PBEsol gives orthorhombic Ag6Au2Sb (Immm) an average DOS within approximately ±0.2 eV of the Fermi level of 0.255 states/eV per atom.